First-principles data

According to r2SCAN, an O atom (bonded to 2 In and 2 Zn; 3.46 Å from the defect) at interstitial H (charge +1; as a hydroxyl; nearest metals Zn at 2.2 Å, Zn at 2.5 Å, Zn at 2.5 Å, In at 2.7 Å and Zn at 3.1 Å) in amorphous In-Ga-Zn oxide (In:Ga:Zn = 1:1:2) (remark: not checked against measurements; a learned potential made the glass; without the cell's charged background, about 0.2 eV higher per unit of positive charge; with the core hole its sign may differ) has an initial-state O 1s binding energy relative to the average for oxygen in the defect-free film of 0.30 eV and an initial-state ΔBE(O 1s) vs. the same atom without the defect of 0.01 eV.
At the r2SCAN ΔSCF on r2SCAN+rVV10 geometries level, a Ti atom (bonded to 4 Br, and to O of the surface) of intact adsorbed TiBr4 on OH-terminated α-cristobalite SiO2(101) bearing 4.9 single Si–OH groups per square nanometer (θ = 0.61 nm⁻²) (remark: not checked against measurements; less sure for a transition metal in a compound) shows an E_B(Ti 2p3/2) − E_B(Ti 2p3/2 of Ti bonded to 4 Br in gas-phase TiBr4) of -0.61 eV, a ΔBE_initial(Ti 2p3/2) vs. Ti bonded to 4 Br in TiBr4(g) of 0.09 eV and a final-state effect on the Ti 2p3/2 core-electron binding energy shift from Ti bonded to 4 Br in gaseous TiBr4 of -0.70 eV.
According to r2SCAN, an In atom (neighbours O at 2.04, 2.07, 2.08, 2.19 and 2.27 Å; nearest metal Ga at 2.92 Å; 2.31 Å from the defect) at an O vacancy (charge +2; the missing O was bonded to 2 In and 1 Ga; nearest metals In at 2.3 Å, Ga at 2.9 Å, In at 3.0 Å, Ga at 3.7 Å and Ga at 3.8 Å) in amorphous form of InGaZnO4 (remark: not checked against measurements; a learned potential made the glass; without the cell's charged background, about 0.2 eV higher per unit of positive charge; with the core hole its sign may differ) has an initial-state In 1s binding energy relative to the average for indium in the defect-free film of 0.04 eV and an initial-state ΔBE(In 1s) vs. the same atom without the defect of 0.54 eV.
At the PBEsol level, the Co-doped (10-13)[1-210] symmetric tilt grain boundary in hcp Ru (1.5 solute atoms/nm²) (remark: the same calculation in r2SCAN missed its lab check) shows a minimum segregation energy over all sites, relative to the most stable bulk Ru site (negative if bound) of -0.27 eV.
At the r2SCAN+rVV10 level, the removal of one surface atom as Mo(g) on initially bare Mo(110), after adsorbing 4.8 Cl per nm² (0.84 nm² cell) (remark: not checked against measurements; an upper bound) shows a minimum removal energy over the sites sampled, any ligands coming from the surface of 6.90 eV.
At the r2SCAN+rVV10 level, 4H-SiC(0001), with one H on each top Si atom, after adsorbing 3.1 HF per nm² (surface unit cell of 0.98 nm²) (remark: a rebuilt layer, which a real surface needn't reach; from a provisional projection; on the hexagonally stacked one of this polytype's two terraces) shows an average ICOHP of the H-C bonds for added H coordinated to 1 C of -8.13 eV and an average H–C ICOBI of added H atoms coordinated to 1 C of 0.93.
According to r2SCAN+rVV10, a free-standing (100) film of 6 cation layers cut from monoclinic (P21/c) ZrO2 (with 4 H2O taken up on each face per 28 Å² cell) (remark: not checked against measurements; some molecules are loosely bound and turn easily; sensitive to the arrangement of H) has a distance between cation planes 1 and 2, counting from the side with the higher vacuum potential of 2.263 Å, a distance between cation planes 2 and 3, counting from the side with the higher vacuum potential of 2.800 Å, a distance between cation planes 3 and 4, counting from the side with the higher vacuum potential of 2.264 Å, a distance between cation planes 4 and 5, counting from the side with the higher vacuum potential of 2.802 Å and a distance between cation planes 5 and 6, counting from the side with the higher vacuum potential of 2.264 Å.
According to RPBE, the C54 TiSi2(001) / C11b WSi2(110) junction (listed from the bottom up, strained by up to 2.7%, close-packed rows parallel, with a the shortest axis and c the longest) (remark: the same calculation in r2SCAN missed its lab check; an idealized interface) has a work of adhesion (WoA) at the bottom TiSi2/top WSi2 interface of 3.77 J m⁻².
At the ωB97M-V//ωB97X-D3(BJ) level, the gas-phase dissociation SiF3(OEt)⁻ → SiF3 + OEt⁻ (remark: not checked against measurements; the ion is at best metastable; a dipole-bound anion wouldn't show in this basis) shows an E_diss at 0 K of 3.06 eV.
At the ωB97X-D3(BJ) level, gaseous Hf(NH3)⁺ (doublet, cation of: amminehafnium) shows a zero-point vibrational energy of 1.025 eV, a lowest harmonic wavenumber ν̃_min of 353 cm^-1 and a highest harmonic vibrational frequency of 3510 cm^-1.
At the RPBE//r2SCAN+rVV10 level, the reaction La* + 3 Cl* + 2 Hhfac(g) → La vacancy + LaCl(hfac)2(g) + 2 HCl(g) at a top La atom (originally bonded to 8 Cl) on LaCl3(10-10) (1.96 nm² cell) (remark: r2SCAN+rVV10 missed its lab check on which materials etch) shows an overall reaction energy per removed atom of 1.53 eV.
At the r2SCAN+rVV10 level, a shorted SrMoO3(001)/PbTiO3(001)/SrMoO3(001) MFM stack (tetragonal P4mm ferroelectric, SrO electrode termination) (17 cation planes thick, ending in TiO2, cubic perovskite SrMoO3 strained to fit the film, abrupt single-domain model, planes counted from the interface that the polarization points away from) (remark: not checked against measurements) shows a DOS(E_F) of cation plane 13 of 0.60 per eV per cation, a DOS(E_F) of cation plane 14 of 0.0068 per eV per cation, a DOS(E_F) of cation plane 15 of 0.73 per eV per cation, a DOS(E_F) of cation plane 16 of 0.0090 per eV per cation and a DOS(E_F) of cation plane 17 of 0.65 per eV per cation.
According to r2SCAN-D4//ωB97X-D3(BJ), the splitting of a free SiOBr molecule into neutral SiBr and O fragments (remark: not checked against measurements) has a bond dissociation energy (BDE) at 0 K of 5.82 eV.
According to r2SCAN+rVV10, a 5-atom Mo cluster on monolayer MoSe2 (lowest flat-lying form) (remark: the flat form isn't level) has a minimum intra-cluster Mo-Mo bond length of 2.07 Å, a d_min(Se_surf) of 2.43 Å, a cluster charge by Bader (QTAIM) partitioning of 1.33 e, a total Hirshfeld spin moment of the cluster of 0.1 Bohr magnetons and an adhesion energy relative to the free cluster frozen in its supported geometry (positive = bound) of 4.20 eV.
According to B3LYP-D4/C-PCM with no outer waters, the aqueous [Ir(NH3)2(H2O)4]4+ complex (spin-1/2 octahedral complex) has a d(O–H) of the most positively charged hydrogen of 0.980 Å, a zero-point energy of 488.8 kJ/mol and an iridium coordination number (CN) of 6.
At the DD-PBE0 on HSE06 geometries level, Ga_As in GaAs (charge +1, spin 3/2, about Td symmetry, nucleus: Ga with 4 As at 2.45 to 2.47 Å, 6.21 Å from the atom with the most spin, mean of 12 alike) (remark: the ground state is unsure; the isotropic part lacks core polarization) shows an A_iso(⁶⁹Ga) of 9.51 MHz and a ⁶⁹Ga anisotropic hyperfine parameter b (A∥ = a + 2b) of 2.13 MHz.